Compound; Space group; Case; Method; Theoretical VBM–CBM gap [eV]
CrV₂Nb₃; Cmmm; +3.6% (001) biaxial strain; DFT-r2SCAN; 0.00
IrMo₃Ti₄; Pmmm; -; DFT-HSE06; 0.00
antifluorite Na₂Se; -; -; DFT-HSE06; 3.04
SrCa2Au3; P4/mmm; on the lattice of SrCa2Zn3; MS-B86bl; 0.00